Ga4Al2As5N [Pm], point defect Sn_Ga (site 2 of 4), 1 in every 8 substituted by r2SCAN → unit-cell parameter a 6.738 Å, unit cell dimension b 3.903 Å, unit cell dimension c 9.509 Å, ⟨d⟩ from the doped site to its 4 NNs 2.564 Å, lattice volume change on a per-atom basis 2.623 %
ordered Hg0.6Zn0.4Se0.2Te0.8 [Cm] by r2SCAN → unit-cell parameter a 23.18 Å, unit cell dimension b 4.440 Å, unit cell dimension c 6.317 Å, D_calc 7.016 g/cm³, mean NN distance 2.655 Å, interaxial angle β in the conventional cell 105.7 deg
Ga5AlAs6 [P2] by PBE → unit-cell parameter a 5.768 Å, unit cell dimension b 5.768 Å, unit cell dimension c 9.094 Å
LuNi2B2C [I4/mmm], point defect Fe_Ni, doped with 10% iron by PBE → unit-cell parameter a 3.474 Å, unit cell dimension c 10.54 Å, ⟨d⟩ from the doped site to its 4 NNs 2.016 Å, lattice volume change on a per-atom basis -0.201 %